Simulation summary

According to DFT-HSE06, a (010)-oriented ordered In0.4Al0.6P0.8Sb0.2 surface (space group #8) (8.2 Å film) has an E_vac − E_CBM of 3.94 eV. At the HSE06@PBE level, a (0001)-oriented ilmenite-type zinc metastannate surface (4.7 Å film) shows an E_vac − E_CBM of 3.75 eV. According to HSEsol, a sheet of ordered MoSe1.5Te0.5 (remark: doubtful) has an E_vac − E_CBM of 4.12 eV. At the DFT-HSE06 level, a (100)-oriented BaSe2S surface (space group #113) (7.1 Å film) shows an E_vac − E_CBM of 3.50 eV.